DFT results

When Ga2Si (C2/m) (on the lattice of Ga2Al) is calculated with PBEsol, the average nearest-neighbor distance at the 12-coordinate Si site is 2.828 Å.
We ran PBEsol on monoclinic Ti₂TaSi₃ (P2/m) and found that its average nearest-neighbor distance at the 12-coordinate Si site is 2.736 Å.